Calculated properties

LaIBr2 (#36), ε_[100] = +2%, uniaxial; HSE06+D3(BJ); calculated band-gap energy: 3.48 eV
Ag2CdSiS3Te (#8); LDA (remark: doubtful: it includes the strain energy of another functional's geometry); E_form: -0.36 eV/atom
CsRbCa2Bi2 (#99); BLYP (remark: doubtful); static dielectric constant: 14.0
MgIrGa (I4mm); LDA; cell volume per atom: 14.6 Å^3/atom
Ba2MgInZn2Ga4 (#21); PBEsol (remark: without LO-TO splitting); highest Γ-point phonon frequency: 243 1/cm
La2PTe (#123); MS0; average DOS within approximately ±0.2 eV of the Fermi level: 0.367 states/eV per atom; Fermi-surface average of v_F: 7.095 10⁵ m/s
Co3Si (#194), under biaxial strain of +3% in the (10-10) plane, other dimensions fixed; PBEsol; lowest Γ-point phonon frequency excluding acoustic modes (imaginary reported as negative): 19.64 1/cm
Rb3CdH5 (#140), (001)-plane biaxial strain: +1.6%; r2SCAN; energy difference ΔE with respect to the unstrained lattice: 0.798 meV per atom; average in-plane normal stress (+ tensile, − compressive): 0.365 GPa